DFT results

the gas-phase dissociative ionization e⁻ + SiMe3I → SiMe3 + I⁺ + 2 e⁻ / r2SCAN-D4//ωB97X-D3(BJ) (remark: not checked against measurements) / thermochemical threshold energy at 0 K: 13.80 eV
gas-phase dissociative electron attachment e⁻ + GeCl3(SMe) → GeCl3⁻ + SMe / PBE0-D3(BJ)//ωB97X-D3(BJ) (remark: not checked against measurements) / thermochemical threshold energy at 0 K: -0.76 eV